compound & space group & system & theory & longest H bond length in the first coordination shell [Å] & out-of-plane strain ε$_{⊥}$ for the (001) orientation [%] \\
\hline
triclinic NaBH$_{8}$O$_{7}$ & #2 & -1% (001) biaxial strain & PBE+D3(BJ) & 1.004 & 0.917 \\